DFT results

Calculations on O-site N in amorphous In-Zn mixed oxide ([In]:[Zn] = 2:1) (at an O site originally bonded to In at 2.05 Å, In at 2.11 Å, In at 2.13 Å) with HISS (remark: a learned potential made the glass; not checked against measurements, and a related check on crystals missed; one site in one model) yield a transition level below conduction band (+1/-1) of 0.98 eV and a transition level above valence band (+1/-1) of 1.85 eV.
Calculations on N_O in a-InGaZnO$_{4}$ (at an O site originally bonded to Ga at 1.89 Å, Zn at 2.02 Å, In at 2.18 Å) with DD-PBE0 (remark: a learned potential made the glass; not checked against measurements, and a related check on crystals missed; a single hole may be bound too weakly; one site in one model) yield a transition level below conduction band (+1/0) of 1.76 eV, a transition level below conduction band (0/-1) of 1.27 eV, a transition level above valence band (+1/0) of 1.67 eV and a transition level above valence band (0/-1) of 2.16 eV.
Calculations on F on O's site in amorphous In-Ga oxide (In:Ga = 1:5) (at an O site originally bonded to Ga at 1.82 Å, Ga at 1.85 Å, In at 2.13 Å) with HSE06 (relaxed in HSE06) (remark: a learned potential made the glass; not checked against measurements; one site in one model; includes a lasting rearrangement of the glass) yield a transition level below conduction band (+1/-1) of -0.39 eV.
With DD-PBE0, we obtain for interstitial O in amorphous Ga-Zn oxide (Ga:Zn = 5:1) (at a site where it rests at charge 0 as a peroxide ion, with O bonded to Ga at 1.82 Å, and O bonded to Zn at 1.92 Å, Ga at 1.92 Å) (remark: a learned potential made the glass; not checked against measurements, and a related check on crystals missed; one site in one model) a transition level below conduction band (0/-2) of 2.27 eV and a transition level above valence band (0/-2) of 2.55 eV.